Li5Ta3O10 (P-1, no. 2) by r2SCAN meta-GGA -> compression modulus 94 GPa
Be2SnGeP4 (Pmn21) by r2SCAN meta-GGA -> compression modulus 85 GPa
HgCd2Te3 (Cmc2_1, no. 36) by r²SCAN+rVV10 -> compression modulus 43 GPa
TiTa7 (R-3m, no. 166) by DFT (PBEsol) -> compression modulus 193 GPa
Na5Mn2AlF12 (P21/c) by r²SCAN+U -> compression modulus 60 GPa
Rh6VO4(PO4)5 (Imm2, no. 44) by r2SCAN meta-GGA -> compression modulus 119 GPa
ordered MgHf0.5Zr1.5N3 (C2/m, no. 12) by DFT (PBEsol) -> compression modulus 222 GPa
RbHgZnF6 (P4_2/mmc, no. 131) by r2SCAN meta-GGA -> compression modulus 75 GPa
Cu5Zn3Al3 (P3m1, no. 156) by r2SCAN meta-GGA -> compression modulus 125 GPa
TiSn3O8 (Cmmm) by r2SCAN meta-GGA -> compression modulus 214 GPa
Ti2SiC MAX phase by r2SCAN meta-GGA -> compression modulus 175 GPa
CaRe2O8 (P213) by r2SCAN meta-GGA -> compression modulus 30 GPa
TiCu5AgBe3 (P4mm, no. 99) by r2SCAN meta-GGA -> compression modulus 141 GPa
Li3Mn3Sn2 (C2/m, no. 12) by r2SCAN meta-GGA -> compression modulus 50 GPa
CaNd3Sc4Te8 (R-3m) by r2SCAN meta-GGA -> compression modulus 61 GPa
Cs3AsTe3 (P2_13, no. 198) by r²SCAN+rVV10 -> compression modulus 10 GPa